Compound	Symmetry	Case	Theory	Result
ZrTa3Si2	Fmm2	-	SOGGA11	mean atomic volume 17.2 Å³ per atom
Cs3NbO4	Imm2	+1.5% biaxial strain in the (001) plane, other dimensions held	HSE06	calculated minimum direct band gap 4.696 eV; strain energy per atom 1.256 meV per atom; mean in-plane stress σ_∥ (positive = tensile) 0.637 GPa
AsF4	P1	-	r2SCAN+D3(BJ)	effective mass of electrons 1.46 m0
CoAg2Cu3Sn6	P3m1	-	MACE-MPA-0 (machine-learned potential)	lowest optical phonon frequency at Γ (imaginary shown as negative) 37.56 cm^-1
ZrNbGa	I4/mmm	+3% uniaxial strain along [110], other dimensions held	PET-OMAD-S (machine-learned potential)	strain energy per atom 11.21 meV per atom; σ_uniaxial (tensile > 0) 6.268 GPa
Co2FeAl	Fm-3m	+2.4% biaxial strain in the (110) plane	PET-OMat-S (machine-learned potential)	mean atomic volume 11.9 Å³ per atom
ScInGaAlSe6	R3	-	PBEsol	mean atomic volume 23.7 Å³ per atom
FeCo9Ni2	P3m1	-	PET-OMat-S (machine-learned potential)	E_f 0.00 eV per atom